Sn3Ge2S5Se5 [Cm], 2D form, layer number N = 1 | rVV10 | cleavage energy Ecl 0.4 J/m2
Hf2PtS3Se3 [Cm], 2D form, layer number N = 1 | rVV10 | cleavage energy Ecl 0.4 J/m2
SrTl2O2 [R-3m], 2D form, layer number N = 1 | r2SCAN+D3(BJ) | cleavage energy Ecl 0.4 J/m2
CaOCl [C2/m], sheet, 2 layers | r2SCAN+D3(BJ)-ATM | cleavage energy Ecl 0.2 J/m2
NaCN4H3O [Pmma], 2D form, 2-layer stack | rev-vdW-DF2 | cleavage energy Ecl 0.9 J/m2
ordered HfS1.2Se0.8 [C2/m], 2D form, layer number N = 1 | r2SCAN+D3(BJ) | cleavage energy Ecl 0.3 J/m2
ordered WS1.5Te0.5 [C2/m], 2D form, 3-layer stack | rVV10 | cleavage energy Ecl 0.5 J/m2
ZrSnS4 [C2/c], 2D form, 2-layer stack | HSE06+D3 | cleavage energy Ecl 0.2 J/m2